Computed values

- BiFeF6 in R-3: r2SCAN+U occupation n_6s per Bi atom 1.9, bismuth 6s band centre (filled states only, valence band top at zero) -7.13 eV, occupation n_6p per Bi atom 0.9, bismuth 6p band centre (filled states only, valence band top at zero) -4.20 eV, occupation n_3d per Fe atom 5.5, iron 3d band centre (filled states only, valence band top at zero) -5.76 eV
- NbMnIr2 in P4/mmm, no. 123: r2SCAN + spin-orbit coupling magnetocrystalline anisotropy energy per unit volume 5.93 MJ/m³, MCA energy 2.2 meV per magnetic atom
- ordered CrSe0.5S1.5 in P3m1, no. 156: HSE calculated band gap 0.63 eV
- Hf2Pd9Bi in P4/mmm: r²SCAN density of electronic states at ε_F 0.28 per eV per atom